DFT results

When rhombohedral AlGaNP (11-20) in R3m (5.3 Å film) is calculated with PBE+D3(BJ), the electron affinity χ is 4.5 eV.
We ran SevenNet-l3i5 (machine-learned potential) on monoclinic Sn4S5Se3 in Cm and found that its atomic volume is 26 Å³ per atom.
When a (100) film of CoPt2Ni3 (about 13 Å thick (on the ordered crystal's own axes), with Ru for the outermost Pt) is calculated with PBE, the density of states within about 0.2 eV of the Fermi energy is 1.367 states/eV per atom, the spin polarization near the Fermi level is -47.43 % and the largest single-site spin moment (m_max) is 2.044 Bohr magnetons.
When monoclinic AlIn4As2Sb3 (010) in Cm (4.5 Å film) is calculated with HSE06, the theoretical energy gap is 2.0 eV.
When a freestanding sheet of rhombohedral BiSnSbTe4 in R-3m (1 layer) is calculated with optB86b-vdW (remark: doubtful: it includes the strain energy of another functional's geometry), the formation energy is -0.2 eV/atom.
We ran PET-OMAD-S (machine-learned potential) on magnesium oxide (001) (10.5 Å film) and found that its surface energy γ is 1.0 J/m2. Measurements on it find a surface energy of 1.2 J/m² (rock-salt, (001) face).
When the point defect Pt_Ag (site 3 of 4) in tetragonal In2Ag9Au in P4/mmm (11.1% Pt) is calculated with PW91, the density of states within about 0.4 eV of the Fermi energy is 0.331 states/eV per atom.
When the neutral point defect Vac_Sn (site 1 of 3) in trigonal SiSn in P3m1 (24-atom cell) is calculated with PBE (remark: doubtful: the moment doesn't fit the electron count, so bands are partly filled on this k-mesh), the total magnetic moment per cell is 0.505 Bohr magnetons and the largest single-site spin moment (m_max) is 0.126 Bohr magnetons.
We ran PBEsol on tetragonal Sn3Si2Ge in I-4m2 and found that its atomic volume is 27 Å³ per atom.
When the (11-20) surface of ScAlN2 in P3m1 (8.3 Å film) is calculated with PBE, the electron affinity χ is 2.2 eV.
When orthorhombic Pt2GeSi in Pmc21 (under +1% of biaxial strain in the (001) plane (on the ordered crystal's own axes)) is calculated with PBEsol, the density of states within about 0.4 eV of the Fermi energy is 0.258 states/eV per atom.
When tetragonal Bi2GaIn (001) in P-4m2 (14.3 Å film) is calculated with vdW-DF-cx (remark: doubtful), the density of states within about 0.2 eV of the Fermi energy is 0.288 states/eV per atom.
When Al2InGaTe2Se2 in C2 is calculated with r2SCAN (remark: doubtful: it includes the strain energy of another functional's geometry), the formation energy is -0.4 eV/atom.
We ran PBEsol on a (010)-oriented slab of CoFe2 (about 8 Å thick ({110} on the underlying cubic axes)) and found that its density of states within about 0.2 eV of the Fermi energy is 0.894 states/eV per atom, its spin polarization near the Fermi level is -51.06 % and its largest single-site spin moment (m_max) is 2.679 Bohr magnetons.
We ran PW91 on bcc iron and found that its density of states within about 0.2 eV of the Fermi energy is 0.993 states/eV per atom, its average Fermi velocity is 3.950 10⁵ m/s, its spin polarization near the Fermi level is 45.37 % and its largest single-site spin moment (m_max) is 2.143 Bohr magnetons. Experimentally, it has an ordered moment of 2.2 μB (for Fe, polarized neutron diffraction).
We ran PBE on monoclinic Nb5TaS4O4 in Pm and found that its density of states within about 0.4 eV of the Fermi energy is 0.404 states/eV per atom.
We ran PBE on Cu2SnS3 in Cc and found that its theoretical energy gap is 0.0 eV.
When monoclinic MoW3Te8 in Pm is calculated with r2SCAN, the theoretical energy gap is 0.0 eV.
When a neutral Rh-on-Al antisite (next to 2 Ir and 6 Rh) in IrRh2Al3 in Cmmm (24-atom cell) is calculated with LDA, the mean radial displacement of the defect's first coordination shell (positive outward) is 0.055 Å and the maximum host-atom displacement is 0.068 Å.
We ran PBEsol on the point defect Ga_Si (next to 1 Si and 3 Sn) in trigonal Sn2GeSi in P3m1 (12.5% Ga) and found that its density of states within about 0.4 eV of the Fermi energy is 0.159 states/eV per atom.
When inverse spinel magnesium gallate in Imma is calculated with PBEsol, the a-axis lattice constant is 5.825 Å, the b lattice parameter is 5.917 Å and the c lattice constant is 8.258 Å.
When a freestanding sheet of monoclinic arsenic selenide in C2/m (2 layers) is calculated with HSE06@PBE, the theoretical energy gap is 1.2 eV. When bulk As2Se3 (amorphous) is measured, the optical gap is 1.76 eV (298 K, Tauc gap).
We ran TPSS on the point defect Cd_Mg in trigonal Mg2SrSb2 in P-3m1 (1 in 12) and found that its theoretical largest energy gap near the Fermi level is 0.991 eV and its theoretical highest occupied to lowest unoccupied eigenvalue gap is 0.991 eV.
When a freestanding sheet of tetragonal Si2CO2 in I-4m2 (1 layer) is calculated with MACE-MPA-0+D3(BJ) (machine-learned potential), the formation energy is -1.6 eV/atom.